{"formula": "tetragonal BiOI", "xc": "PBE+D3(BJ)", "lattice constant a [Å]": 4.000, "lattice constant c [Å]": 9.110, "density [g/cm³]": 8.019, "mean distance to the nearest neighbour [Å]": 2.690, "mean spacing of the layers [Å]": 9.110, "measured": "a = 3.984, c = 9.128 Å (tetragonal), density = 7.922 g/cm³"}
{"formula": "AgInGe₂O₆", "sg": "R-3", "xc": "PBEsol", "lattice constant a [Å]": 5.180, "lattice constant c [Å]": 17.66, "density [g/cm³]": 5.633, "mean distance to the nearest neighbour [Å]": 2.000, "shortest distance between two atoms [Å]": 1.917}